Calculated properties

compound  space group  case  functional  remark  result  measured
GeO4Si(100) surface  No. 113  4.4 Å film  r2SCAN meta-GGA  doubtful: it includes the strain energy of another functional's geometry  surface energy 0.53 J/m²  -
BiO3Sc  No. 161  titanium-for-scandium substitution, 1 in 6  LDA+U  -  calculated widest gap near the Fermi level 2.468 eV; calculated gap between filled and empty levels 0.336 eV  -
rock-salt CSi  No. 225  -  DFT-LDA  -  calculated band gap 0.00 eV  CSi (2H, P63mc): band gap 3.33 eV
Cl3Cs2I3Pt(11-20) surface  No. 160  16.1 Å film  DFT (PBE)  -  mean distance to the nearest neighbour 2.764 Å; distance between the film's outermost nuclei 15.72 Å; shortest distance between two atoms 2.388 Å  -
CN2Nb3  No. 38  -  PET-OMAD-S (machine-learned potential)  -  volume 11.5 Å³ per atom  -
AgCuTi4(110) surface  No. 123  4.1 Å film  MACE-MPA-0 (machine-learned potential)  -  surface energy 1.53 J/m²  -
PtS2Se2Sn  No. 156  -  PBE+D3(BJ)  -  volume 21.3 Å³ per atom  -
W3MoTe4Se4  Pm  -  r2SCAN meta-GGA  doubtful: it includes the strain energy of another functional's geometry  energy of mixing from W3MoTe8 and W3MoSe8 in the Pm structure -9.385 meV/atom  -
Co4Nb4PbSn3  No. 215  arsenic-for-tin substitution, 1 in 6  DFT-LDA  doubtful: it includes the strain energy of another functional's geometry  substitution energy 0.02 eV  -
R-Nb2O5(100) surface  No. 12  19.4 Å film  LAK  -  electron affinity 4.27 eV  Nb2O5 (phase not stated): electron affinity 4.25 eV (from conduction band minimum versus vacuum)
Hf3SnSe2S6  C2/m  sheet, 1 layer  r²SCAN+D3(BJ)  -  calculated band gap 0.33 eV  -
HgMgSe2  No. 160  tellurium-for-selenium substitution (next to 1 Hg and 3 Mg), 1 in 14  PET-OMat-S (machine-learned potential)  -  substitution energy 0.57 eV  -
Br2ClCsGe(010) surface  No. 8  8.0 Å film  HSE06@PBE  -  calculated band gap 3.96 eV  -
Hf2Si  No. 140  -  DFT-LDA  -  energy of formation -0.79 eV per atom  formation enthalpy -190 kJ/mol (298 K)
cubic InP  No. 216  -  DFT-LDA  -  lattice constant a 5.833 Å; density 4.878 g/cm³; mean distance to the nearest neighbour 2.526 Å; mean distance from P to its 4 nearest neighbours 2.526 Å  a = 5.869 Å (zincblende, table headed low temperature), density 4.81 g/cm³ (cubic, 300 K)
AuInSe2(11-20) surface  No. 160  8.6 Å film  DFT (PBEsol)  -  calculated band gap 1.02 eV  -
IrPtSi2  No. 11  -  DFT (PBEsol)  without LO-TO splitting  top optical phonon 444 cm⁻¹  -
GaAlPAs  Cm  -  DFT (PBEsol)  doubtful  mean electronic relative permittivity 10.40; long-wavelength refractive index (mean over directions) 3.224  -
NbS6Sn2  No. 164  -  DFT (PBE)  -  density of states within about 0.4 eV of the Fermi level 0.229 states/eV per atom  -
cubic Si2Sr  -  arsenic-for-silicon substitution, 1 in 16  r²SCAN+rVV10  doubtful: it includes the strain energy of another functional's geometry  substitution energy -0.18 eV  -
Co2NiSi6  I4/mmm  (100) surface, 5.7 Å film  DFT (PBE)  -  surface energy 1.63 J/m²  -
CoFe2Ni3(100) surface  No. 5  6.1 Å film  DFT (PBE)  -  surface energy 2.03 J/m²  -
Pb6S5Se(10-10) surface  No. 164  11.1 Å film  DFT (PBE)  -  surface energy 0.36 J/m²  -
KLiNb2O6  No. 146  -  revPBE  doubtful: it includes the strain energy of another functional's geometry  energy of formation -2.38 eV per atom  -
BeS2TeZn2(010) surface  No. 44  5.9 Å film  PBE+D3(BJ)  -  electron affinity 3.94 eV  -
Si2Ta(001) surface  No. 139  8.2 Å film  DFT (PBE)  -  work function 4.22 eV  Si2Ta (P6222): work function 4.71 eV (298 K)
Ge4PdPt3Ti4  No. 215  neutral platinum vacancy, 24-atom cell, from the pure elements  revTPSS  doubtful: it includes the strain energy of another functional's geometry  defect formation energy 2.93 eV  -
beta-Cl2Mg  No. 164  -  PBE+D3(BJ)  -  shear modulus (Hill average) 12.49 GPa; Young's modulus (Hill average) 31.42 GPa; elastic constant C11 72.12 GPa; elastic constant C12 18.49 GPa; elastic constant C13 6.74 GPa; elastic constant C33 21.93 GPa  -
Co4Fe5Ni  No. 65  -  WC  -  density of states within about 0.4 eV of the Fermi level 0.917 states/eV per atom; spin polarisation near the Fermi level -63.41 %; largest spin moment on one atom 2.715 μB  -
Ca2MnO8Ti2  No. 12  -  PBE+U  -  net moment 0.23 μB per atom  -
GeSe2Sn  No. 26  nanosheet, 2 layers  rev-vdW-DF2  -  cleavage energy 0.52 J/m²  -
CSi2Sn  No. 157  -  DFT (PBE)  -  hole mass (harmonic mean over directions) 0.259 m_e  -